Calculations on the band of the O-H stretch of weakly hydrogen-bonded OH bonded to Si and Zn (one mode per cell) at the reacting site before the step Zn-O-H* + Hf(NMe2)4 → Zn-O-Hf(NMe2)3* + HNMe2 (earlier: ZnMe2 binds at O-H and loses Me as CH4, then H2O replaces the grafted group's Me with OH, releasing CH4) on hydroxylated α-cristobalite SiO2(101) (single silanols, 4.9 OH/nm²) (computational cell 1.6 nm² in area) with rev-vdW-DF2 (remark: such values missed their lab check in r2SCAN+rVV10) yield a harmonic vibrational frequency of 3527 1/cm.